Computed values

We ran HSE12 on a 2D sheet of Pt₃TeS₂Se₃ (No. 8) (layer count 2) and found that its computed smallest direct gap is 1.307 eV.